Q: What does DD-r2SCANH with spin-orbit coupling give for Bi$_{2}$Si$_{3}$O$_{9}$ (P6$_{3}$/m)?
A: The bandgap difference (lowest direct − fundamental, DD-r2SCANH) is 0.00 eV.

Task: estimate the DD-r2SCANH with spin-orbit coupling result for ZnScGaO4 (P2/m).
Answer: bandgap difference (lowest direct − fundamental, DD-r2SCANH) 0.08 eV

Task: estimate the DD-r2SCANH with spin-orbit coupling result for gallium phosphate (I$\bar{4}$).
Answer: bandgap difference (lowest direct − fundamental, DD-r2SCANH) 0.30 eV

Q: What does DD-r2SCANH with spin-orbit coupling give for CsTeSe$_{3}$ (P2$_{1}$/c)?
A: The bandgap difference (lowest direct − fundamental, DD-r2SCANH) is 0.23 eV.

Q: What does DD-r2SCANH with spin-orbit coupling give for BaZn$_{2}$O$_{3}$ (Immm)?
A: The bandgap difference (lowest direct − fundamental, DD-r2SCANH) is 0.58 eV.

Task: estimate the DD-r2SCANH with spin-orbit coupling result for Mg2InAsN4 (Pmn21).
Answer: bandgap difference (lowest direct − fundamental, DD-r2SCANH) 0.06 eV

Q: What does DD-r2SCANH with spin-orbit coupling give for Y3AlSe6 (Cmc21)?
A: The bandgap difference (lowest direct − fundamental, DD-r2SCANH) is 0.02 eV.

Q: What does DD-r2SCANH with spin-orbit coupling give for Mg$_{2}$AsN$_{3}$ (Cmc2$_{1}$)?
A: The bandgap difference (lowest direct − fundamental, DD-r2SCANH) is 0.12 eV.

Q: What does DD-r2SCANH give for Li$_{2}$TiN$_{2}$ (P$\bar{3}$m1)?
A: The bandgap difference (lowest direct − fundamental, DD-r2SCANH) is 0.63 eV.

Task: estimate the DD-r2SCANH with spin-orbit coupling result for In$_{6}$Ti$_{2}$O$_{13}$ (R$\bar{3}$).
Answer: bandgap difference (lowest direct − fundamental, DD-r2SCANH) 0.00 eV

Task: estimate the DD-r2SCANH with spin-orbit coupling result for RbCu$_{2}$TaSe$_{4}$ (Ama2).
Answer: bandgap difference (lowest direct − fundamental, DD-r2SCANH) 0.01 eV

Task: estimate the DD-r2SCANH with spin-orbit coupling result for monoclinic lutetium oxide.
Answer: bandgap difference (lowest direct − fundamental, DD-r2SCANH) 0.03 eV

Task: estimate the DD-r2SCANH with spin-orbit coupling result for RhAsS (P2$_{1}$3).
Answer: bandgap difference (lowest direct − fundamental, DD-r2SCANH) 0.35 eV

Q: What does DD-r2SCANH with spin-orbit coupling give for BaWN3 (C2/m)?
A: The bandgap difference (lowest direct − fundamental, DD-r2SCANH) is 0.05 eV.

Q: What does DD-r2SCANH with spin-orbit coupling give for beta-selenium dioxide?
A: The bandgap difference (lowest direct − fundamental, DD-r2SCANH) is 0.24 eV.

Task: estimate the DD-r2SCANH with spin-orbit coupling result for strontium zirconate (Pnma).
Answer: bandgap difference (lowest direct − fundamental, DD-r2SCANH) 0.03 eV

Task: estimate the DD-r2SCANH with spin-orbit coupling result for cubic boron arsenide.
Answer: bandgap difference (lowest direct − fundamental, DD-r2SCANH) 2.00 eV

Task: estimate the DD-r2SCANH with spin-orbit coupling result for Ruddlesden-Popper Ba$_{2}$ZrO$_{4}$ (I4/mmm).
Answer: bandgap difference (lowest direct − fundamental, DD-r2SCANH) 0.17 eV

Task: estimate the DD-r2SCANH result for X2-scandium oxyorthosilicate (C2/c).
Answer: bandgap difference (lowest direct − fundamental, DD-r2SCANH) 0.00 eV

Q: What does DD-r2SCANH give for LiSmSe2 (R-3m) (remark: 4f levels left out)?
A: The bandgap difference (lowest direct − fundamental, DD-r2SCANH) is 1.11 eV.

Task: estimate the DD-r2SCANH with spin-orbit coupling result for BaTe$_{3}$O$_{8}$ (P4$_{2}$/m).
Answer: bandgap difference (lowest direct − fundamental, DD-r2SCANH) 0.04 eV

Task: estimate the DD-r2SCANH with spin-orbit coupling result for MgZn$_{2}$Se$_{3}$ (Cmc2$_{1}$).
Answer: bandgap difference (lowest direct − fundamental, DD-r2SCANH) 0.00 eV

Q: What does DD-r2SCANH with spin-orbit coupling give for Mg2Ge3O8 (C2/m)?
A: The bandgap difference (lowest direct − fundamental, DD-r2SCANH) is 0.27 eV.

Task: estimate the DD-r2SCANH with spin-orbit coupling result for Ba2YBiO6 (R-3).
Answer: bandgap difference (lowest direct − fundamental, DD-r2SCANH) 0.00 eV